Computed values

Calculations on Cd2HgO3 (010) in Imm2 (thickness t = 10.8 Å) with hybrid DFT (HSE06) yield a calculated band gap of 0.98 eV.
Calculations on Mg2Ga2Al3 (100) in C2/m (thickness t = 9.4 Å) with hybrid DFT (HSE06) yield a calculated band gap of 0.00 eV.